DFT results

ordered Ta0.625Nb0.375N in No. 38 | PET-OMat-S (machine-learned potential) | E_form: -1.10 eV/atom
intermetallic Au3AgSn3 in No. 148, (0001) slab, 11.5 Å film | PET-MAD-S 1.6 (machine-learned potential) | surface energy σ: 0.42 J/m²